Calculated properties

Within r2SCAN+rVV10, Cs2AgI (Fm-3m) is found to have a calculated band gap of 2.16 eV.